α-aluminum(III) oxide (R-3c, #167), Ir atom occupying an Al lattice site, charge +2, spin 1, about C1 symmetry, nucleus: Ir with 6 O at 1.87 to 1.98 Å, part of the defect and with the most spin | r2SCAN on HSE06 geometries (remark: transition-metal guests' couplings missed their lab check; the orbital term is left out, and may be large; the isotropic part lacks core polarization; in a test radical the isotropic part was over 25% off the all-electron value) | anisotropic ¹⁹³Ir hyperfine constant b (A∥ = a + 2b) 9.39 MHz
the product complex of the gas-phase protolysis WH3Br2 + H2 → WH4Br + HBr, doublet | ωB97X-D3(BJ) | entropy difference ΔS vs. free reactants (298 K, 1 bar) -107.0 J/(mol K) | overall charge on the first reactant's atoms by Hirshfeld (stockholder) partitioning -0.02 e | fragment spin population of reactant 1 0.99
cubic calcium difluoride, Pd interstitial | r2SCAN with HSE06 band edges (remark: a lower state may be missing; less sure for a partly filled d or f shell; an unsure finite-size correction; the host's gap may be too narrow) | trap level E$_t$ − E$_v$ (2+/1+) 3.12 eV | trap depth E$_c$ − E$_t$ (2+/1+) 6.32 eV
an As vacancy near the interface of Al2O3 on As-terminated In0.5Ga0.5As(001), 9.7 Å into the In0.5Ga0.5As from interface 1, the upper As-terminated (001) face of In0.5Ga0.5As against Al2O3, at a site bonded to 2 Ga + 2 In | HISS (remark: one site in one model; one charge is only metastable; the defect moves or rebonds away from this site; not converged with the cell's size; the same calculation in HSE06 missed its lab check) | -1/-3 trap level above the In$_{0.5}$Ga$_{0.5}$As valence band edge 1.23 eV | -2/-3 trap level above the In$_{0.5}$Ga$_{0.5}$As valence band edge 1.04 eV
WCl$_5$ adsorbed on α-cristobalite SiO$_2$(101) with 4.9 Si-CH$_3$ per nm², adsorbed as the whole molecule, 0.61 per square nanometre | r2SCAN+rVV10 (remark: at best metastable, as a reacted form is lower in r2SCAN+rVV10) | E$_{def}$(surface) 0.06 eV | distortion energy of the adsorbate, E$_{dist}$,ads 0.01 eV | E$_{int}$ between the deformed adsorbate and surface -0.45 eV | dispersion component of the adsorption energy from the nonlocal correlation functional -0.36 eV | ΔZPE of adsorption 0.02 eV | highest harmonic wavenumber of the adsorbate 439 cm^-1
elementary step RhCl(PF3)2* → RhCl(PF3)* + PF3* on Rh(111) at an Zn precoverage of 15.9 nm⁻², 1.57 nm² surface supercell | r2SCAN+rVV10//rev-vdW-DF2 (remark: the same calculation in rev-vdW-DF2 missed its lab check on clean surfaces' barriers; no saddle was found on the path; the slab's lower magnetic state isn't used) | barrier along the proposed path, relative to the gas-phase reactant -1.39 eV | ΔE$_{max}$ of the proposed path (covered − clean surface, gas-phase reference) 2.28 eV
the reaction AlH(Me-amd)* → AlH* + Me-amd* on Al-terminated Ni2Al3(10-11), Me-amd: N,N'-dimethylacetamidinate | harmonic transition-state theory on RPBE//rev-vdW-DF2 | 200 °C forward rate constant, log10(k/s⁻¹) 8.4 | 300 °C forward rate constant, log10(k/s⁻¹) 9.4 | 400 °C forward rate constant, log10(k/s⁻¹) 10.2 | log10 of the backward rate constant in site⁻¹ s⁻¹ at 300 °C and unit coverages 3.4
(-111)-oriented β-ZrF$_4$ surface, reaction Zr* + 4 F* + 3 SiH4(g) → Zr vacancy + ZrH3F(g) + 3 SiH3F(g) at a top Zr atom (originally bonded to 6 F), lateral cell area of 1.80 nm² | r2SCAN+rVV10 (remark: this method missed its lab check on which materials etch) | total reaction energy per atom removed 6.38 eV